Computed values

AcAsS (100) (space group P4mm) / r²SCAN / specific surface energy 0.7 J m-2
K$_{2}$OsO$_{4}$ (space group I4/mmm), face: (0 0 1) / r²SCAN / average surface energy of the equilibrium crystal shape 0.34 J m-2 / proportion of the equilibrium particle surface occupied by the dominant facet type 53 % / flatness of the Wulff polyhedron 2.08 / elongation of the equilibrium crystal habit 1 / ΔE$_{f}$ (5 nm particle) -1.466 eV per atom / area fraction of {001} facets in the Wulff shape 53 %
Cd$_{2}$PdO$_{4}$ (space group P4$_{1}$22) / r²SCAN / average volume per atom 13 Å³/atom
LiGdHg$_{10}$Se$_{4}$S$_{8}$ (space group P1) / r2SCAN+rVV10 / bulk modulus K 50 GPa